| crystal | space group | case | theory | magnetic moment of Pt (at the transition state) [μB] | relaxation volume (at the transition state) [Å³] | shortest Pt-Al distance (at the transition state) [Å] | shortest Pt-V distance (at the transition state) [Å] |
|---|---|---|---|---|---|---|---|
| V2AlC | P63/mmc | Pt migration by the vacancy mechanism, on Al's site, paired with a vacancy of Al | r2SCAN | 0 | 1.7 | 2.42 | 2.48 |